LAK + Landauer transport run on Ni-doped Σ5 (210)[001] symmetric tilt grain boundary in fcc Cu, taking the place of copper atoms, 1.17 solute atoms per square nanometre (remark: the same calculation in r2SCAN missed its lab check on pure metals' clean boundaries; the solute hardly binds there; the solute's site lies off the boundary plane; may not be converged) finished: specific resistance added to the clean boundary's = 0.016 fΩ m², specific resistance = 0.162 fΩ m², mean electron reflection probability = 15.7 %, Landauer conductance per area = 0.9724 ×10¹⁵ S/m²
rev-vdW-DF2 run on ZrCp(NMe2)3 adsorbed on bare CoSi2(111), ending in a Si-Co-Si trilayer, coverage 0.91 per nm², intact (remark: not checked against measurements) finished: adsorption energy (negative if bound) = -2.25 eV